Calculated properties

We ran PBEsol+DMFT on cubic Co$_{3}$Cr in Pm-3m, #221 and found that its largest lasting moment of a d shell in the paramagnet is 1.351 μB, its largest instantaneous moment of a d shell is 2.544 μB and its mass enhancement of the quasiparticles is 2.138.
We ran PBEsol+DMFT on half-Heusler GePtTi (at 6 GPa) and found that its largest lasting moment of a d shell in the paramagnet is 0.000 μB and its largest instantaneous moment of a d shell is 1.573 μB.
When cubic Fe$_{7}$Pt in Im-3m, #229 (on the lattice of Fe7Ni) is calculated with PBEsol+DMFT, the largest lasting moment of a d shell in the paramagnet is 2.065 μB and the largest instantaneous moment of a d shell is 2.481 μB.
When tetragonal GeLaPd$_{2}$Si in I4mm, #107 (on the lattice of LaCu2GeSi) is calculated with PBEsol+DMFT, the largest lasting moment of a d shell in the paramagnet is 0.015 μB, the largest instantaneous moment of a d shell is 0.756 μB and the mass enhancement of the quasiparticles is 1.014.
When monoclinic AsRuSb in P2$_{1}$/c, #14 is calculated with PBEsol+DMFT, the largest lasting moment of a d shell in the paramagnet is 0.094 μB, the largest instantaneous moment of a d shell is 1.447 μB and the mass enhancement of the quasiparticles is 1.103.
We ran PBEsol+DMFT on NbIr in Cmmm and found that its largest lasting moment of a d shell in the paramagnet is 0.112 μB, its largest instantaneous moment of a d shell is 1.721 μB and its mass enhancement of the quasiparticles is 1.090.
We ran PBEsol+DMFT on VW3Se7Te in P3m1 and found that its largest lasting moment of a d shell in the paramagnet is 0.618 μB, its largest instantaneous moment of a d shell is 1.892 μB and its mass enhancement of the quasiparticles is 1.510.
We ran PBEsol+DMFT on monoclinic Mg$_{2}$N$_{2}$Ni in C2/m, #12 and found that its largest lasting moment of a d shell in the paramagnet is 0.058 μB, its largest instantaneous moment of a d shell is 1.053 μB and its mass enhancement of the quasiparticles is 1.261.